Simulation summary

We ran TM on monoclinic LaInSeS (Pm, #6) (remark: doubtful: the gap is so narrow that the bands may be crossed or inverted) and found that its calculated minimum vertical band gap is 0.936 eV. When MgZn5O6 (P-3m1) (+1% uniaxial strain along [0001], other dimensions held) is calculated with HSE, the calculated minimum vertical band gap is 3.066 eV. We ran HSE on orthorhombic CaAl2Te4 (Cccm, #66) and found that its calculated minimum vertical band gap is 2.283 eV. We ran AM05 on tetragonal AgCuZnSiSe4 (I-4, #82) and found that its calculated minimum vertical band gap is 0.326 eV.